{"formula": "CsPbPuI₆", "sg": "P312, #149", "xc": "r2SCAN+U", "minimum plutonium–iodine bond distance d_min [Å]": 3.12, "minimum lead–iodine bond distance d_min [Å]": 3.24, "minimum cesium–iodine bond distance d_min [Å]": 3.87}
{"formula": "CuNi₂Se₄", "sg": "Cmmm, #65", "xc": "r2SCAN", "ΔH_f [eV/atom]": -0.3}
{"formula": "Mg₂HfPt₃", "sg": "P3̄m1, #164", "xc": "r2SCAN", "g(E_F) [per eV per atom]": 0.43}
{"formula": "vanadium dihydride (VH₂)", "sg": "I4/mmm, #139", "xc": "r2SCAN", "g(E_F) [per eV per atom]": 0.41}
{"formula": "Cu2AuSi", "sg": "Pnma", "xc": "r2SCAN", "real part of the dielectric function at 633 nm": 2.3, "dielectric loss factor ε″ at 633 nm wavelength": 21}
{"formula": "La₂CuRhO₆", "sg": "P1̄, #2", "xc": "r2SCAN+U", "number of electrons in occupied 5d states per La atom": 1.1, "E_F-referenced center of mass of the occupied La 5d partial DOS [eV]": -3.65, "number of electrons in occupied 4f states per La atom": 0.2, "E_F-referenced center of mass of the occupied La 4f partial DOS [eV]": -2.73, "number of electrons in occupied 3d states per Cu atom": 9.2, "E_F-referenced center of mass of the occupied Cu 3d partial DOS [eV]": -4.04}
{"formula": "Rb₂HgZn₃F₁₂", "sg": "P2₁/m, #11", "xc": "r2SCAN", "mean atoms-in-molecules (AIM) charge on Rb [e]": 0.93, "mean atoms-in-molecules (AIM) charge on Hg [e]": 1.54, "mean atoms-in-molecules (AIM) charge on Zn [e]": 1.64, "mean atoms-in-molecules (AIM) charge on F [e]": -0.69}
{"formula": "Y₄SnCSb", "sg": "Cmcm, #63", "xc": "r2SCAN", "E_F-referenced center of mass of the occupied C 2p partial DOS [eV]": -2.74, "number of electrons in occupied 5s states per Sb atom": 1.5, "E_F-referenced center of mass of the occupied Sb 5s partial DOS [eV]": -10.05, "number of electrons in occupied 5p states per Sb atom": 3.9, "E_F-referenced center of mass of the occupied Sb 5p partial DOS [eV]": -3.29}